According to DFT-r2SCAN, wurtzstannite copper zinc germanium sulfide has an atomic volume of 18.5 A^3/atom.